First-principles data

Crystal	Symmetry	Method	Result	experiment
BaGa2SiS6	P1, no. 1	r²SCAN shifted to the HSE06 gap	refractive index at long wavelengths 2.27; electronic permittivity 5.17; refractive index at 589 nm 2.36; birefringence at long wavelengths 0.042; birefringence at 589 nm 0.050; Abbe number 20	-
AgHgRhF6	P-31c	r²SCAN shifted to the HSE06 gap	refractive index at long wavelengths 1.83; electronic permittivity 3.36; refractive index at 589 nm 1.91; birefringence at long wavelengths 0.146; birefringence at 589 nm 0.185; onset of direct absorption at 1 per μm 2.96 eV	-
TlCuTcF6	P312	r²SCAN shifted to the HSE06 gap	refractive index at long wavelengths 1.81; electronic permittivity 3.27; birefringence at long wavelengths 0.241; birefringence at 589 nm 0.520; onset of direct absorption at 1 per μm 1.85 eV; theoretical onset above band gap 0.00 eV	-
KCuAsO4	I-4, no. 82	r²SCAN shifted to the HSE06 gap	refractive index at long wavelengths 1.68; electronic permittivity 2.83; refractive index at 589 nm 1.72; birefringence at long wavelengths 0.079; birefringence at 589 nm 0.088; Abbe number 23	-
Pm(SO4)F	Pnma	r²SCAN shifted to the HSE06 gap	refractive index at long wavelengths 1.62; electronic permittivity 2.63; refractive index at 589 nm 1.64; birefringence at long wavelengths 0.032; birefringence at 589 nm 0.033; Abbe number 72	-
C13H14ClN	P2_1, no. 4	r²SCAN+rVV10 shifted to the HSE06 gap	refractive index at long wavelengths 1.79; electronic permittivity 3.22; refractive index at 589 nm 1.86; birefringence at long wavelengths 0.148; birefringence at 589 nm 0.178; Abbe number 16	-
Y(CN2)F	Cmcm, no. 63	r²SCAN shifted to the HSE06 gap	refractive index at long wavelengths 1.98; electronic permittivity 3.92; refractive index at 589 nm 2.02; birefringence at long wavelengths 0.474; birefringence at 589 nm 0.523; Abbe number 32	-
PrSc3S6	P2_1/m, no. 11	r²SCAN shifted to the HSE06 gap	refractive index at long wavelengths 2.71; electronic permittivity 7.35; refractive index at 589 nm 3.02; birefringence at long wavelengths 0.042; birefringence at 589 nm 0.102; onset of direct absorption at 1 per μm 2.12 eV	-
C26H22Bi2Br6S4	P-1, no. 2	r²SCAN+rVV10 shifted to the HSE06 gap	refractive index at long wavelengths 2.15; electronic permittivity 4.62; refractive index at 589 nm 2.39; birefringence at long wavelengths 0.593; birefringence at 589 nm 0.953; onset of direct absorption at 1 per μm 2.76 eV	-
C13H14O6	P-1, no. 2	r²SCAN+rVV10 shifted to the HSE06 gap	refractive index at long wavelengths 1.70; electronic permittivity 2.88; refractive index at 589 nm 1.74; birefringence at long wavelengths 0.325; birefringence at 589 nm 0.366; Abbe number 24	-
Tl2ThSe3	C2/m, no. 12	r²SCAN+rVV10 shifted to the HSE06 gap	refractive index at long wavelengths 2.79; electronic permittivity 7.77; refractive index at 589 nm 3.09; birefringence at long wavelengths 0.014; birefringence at 589 nm 0.042; onset of direct absorption at 1 per μm 2.62 eV	-
NpCl6	R-3, no. 148	r²SCAN+rVV10 shifted to the HSE06 gap	refractive index at long wavelengths 2.14; electronic permittivity 4.56; refractive index at 589 nm 2.38; birefringence at long wavelengths 0.013; birefringence at 589 nm 0.014; onset of direct absorption at 1 per μm 2.71 eV	-
CaFe2O4	Pmmn, no. 59	r²SCAN+U shifted to the HSE06 gap	refractive index at long wavelengths 2.03; electronic permittivity 4.12; refractive index at 589 nm 2.11; birefringence at long wavelengths 0.121; birefringence at 589 nm 0.152; onset of direct absorption at 1 per μm 3.74 eV	-
Gd7LuO12	I2_12_12_1, no. 24	r²SCAN shifted to the HSE06 gap	refractive index at long wavelengths 1.95; electronic permittivity 3.82; refractive index at 589 nm 1.99; birefringence at long wavelengths 0.001; birefringence at 589 nm 0.001; Abbe number 41	-
monoclinic SiP2O7	-	r²SCAN shifted to the HSE06 gap	refractive index at long wavelengths 1.60; electronic permittivity 2.57; refractive index at 589 nm 1.61; birefringence at long wavelengths 0.009; birefringence at 589 nm 0.009; Abbe number 97	-
AgCuIn2Te2Se2	C2, no. 5	r²SCAN+rVV10 shifted to the HSE06 gap	refractive index at long wavelengths 3.08; electronic permittivity 9.50; refractive index at 589 nm 3.48; birefringence at long wavelengths 0.068; birefringence at 589 nm 0.121; onset of direct absorption at 1 per μm 0.83 eV	-
Cs4CdBi2	R-3m, no. 166	r²SCAN+rVV10 shifted to the HSE06 gap	refractive index at long wavelengths 2.49; electronic permittivity 6.19; refractive index at 589 nm 3.62; birefringence at long wavelengths 0.557; birefringence at 589 nm 2.078; onset of direct absorption at 1 per μm 1.71 eV	-
LaBiO3	C2/c, no. 15	r²SCAN shifted to the HSE06 gap	refractive index at long wavelengths 2.04; electronic permittivity 4.18; refractive index at 589 nm 2.10; birefringence at long wavelengths 0.055; birefringence at 589 nm 0.063; Abbe number 25	-
AuAsO4	I-4, no. 82	r²SCAN shifted to the HSE06 gap	refractive index at long wavelengths 2.09; electronic permittivity 4.36; refractive index at 589 nm 2.17; birefringence at long wavelengths 0.360; birefringence at 589 nm 0.414; Abbe number 17	-
BaPtPuS3	Cmcm, no. 63	r²SCAN shifted to the HSE06 gap	refractive index at long wavelengths 3.39; electronic permittivity 11.5; refractive index at 589 nm 3.02; birefringence at long wavelengths 0.643; birefringence at 589 nm 0.508; onset of direct absorption at 1 per μm 0.73 eV	-
BaB2S4	P21/c	r²SCAN shifted to the HSE06 gap	refractive index at long wavelengths 2.22; electronic permittivity 4.92; refractive index at 589 nm 2.29; birefringence at long wavelengths 0.058; birefringence at 589 nm 0.067; Abbe number 24	-
CsNiI3	P6_3/mmc, no. 194	r²SCAN+U+rVV10 shifted to the HSE06 gap	refractive index at long wavelengths 2.09; electronic permittivity 4.35; refractive index at 589 nm 2.21; birefringence at long wavelengths 0.024; birefringence at 589 nm 0.026; onset of direct absorption at 1 per μm 2.85 eV	-
Cs3K2CuP2	R-3m, no. 166	r²SCAN+rVV10 shifted to the HSE06 gap	refractive index at long wavelengths 2.44; electronic permittivity 5.94; refractive index at 589 nm 2.99; birefringence at long wavelengths 0.172; birefringence at 589 nm 0.487; onset of direct absorption at 1 per μm 2.12 eV	-
Ba5Ta2O9(O2)	C2/c, no. 15	r²SCAN shifted to the HSE06 gap	refractive index at long wavelengths 1.95; electronic permittivity 3.80; refractive index at 589 nm 1.98; birefringence at long wavelengths 0.019; birefringence at 589 nm 0.021; Abbe number 40	-
La2GdB10O19	C2, no. 5	r²SCAN shifted to the HSE06 gap	refractive index at long wavelengths 1.73; electronic permittivity 2.99; refractive index at 589 nm 1.75; birefringence at long wavelengths 0.050; birefringence at 589 nm 0.053; Abbe number 53	-
C8H8CuN4NaO2Se4	P2_1/c, no. 14	r²SCAN+rVV10 shifted to the HSE06 gap	refractive index at long wavelengths 2.20; electronic permittivity 4.83; refractive index at 589 nm 2.28; birefringence at long wavelengths 0.682; birefringence at 589 nm 0.913; onset of direct absorption at 1 per μm 1.48 eV	-
Ag2S	P4/nmm, no. 129	r²SCAN+rVV10 shifted to the HSE06 gap	refractive index at long wavelengths 2.82; electronic permittivity 7.94; refractive index at 589 nm 3.49; birefringence at long wavelengths 0.253; birefringence at 589 nm 0.824; onset of direct absorption at 1 per μm 2.07 eV	Ag2S (P21/c): refractive index = 3.55 (at 589 nm, only one index listed)
Cu3FeCmTi3O12	R-3, no. 148	r²SCAN+U shifted to the HSE06 gap	refractive index at long wavelengths 2.41; electronic permittivity 5.80; refractive index at 589 nm 2.54; birefringence at long wavelengths 0.020; birefringence at 589 nm 0.020; Abbe number 12	-
H2Se	Pbcm, no. 57	r²SCAN+rVV10 shifted to the HSE06 gap	refractive index at long wavelengths 1.89; electronic permittivity 3.56; refractive index at 589 nm 1.95; birefringence at long wavelengths 0.047; birefringence at 589 nm 0.065; Abbe number 22	-
C10H12CdN10O12	P-1, no. 2	r²SCAN+rVV10 shifted to the HSE06 gap	refractive index at long wavelengths 1.75; electronic permittivity 3.07; refractive index at 589 nm 1.79; birefringence at long wavelengths 0.439; birefringence at 589 nm 0.483; Abbe number 28	-
LiMoS2	P-1, no. 2	r²SCAN shifted to the HSE06 gap	refractive index at long wavelengths 3.44; electronic permittivity 11.8; refractive index at 589 nm 4.48; birefringence at long wavelengths 0.930; birefringence at 589 nm 2.459; onset of direct absorption at 1 per μm 1.68 eV	-
Rb2BiHBr6	Cm, no. 8	r²SCAN+rVV10 shifted to the HSE06 gap	refractive index at long wavelengths 1.97; electronic permittivity 3.88; refractive index at 589 nm 2.05; birefringence at long wavelengths 0.161; birefringence at 589 nm 0.192; Abbe number 16	-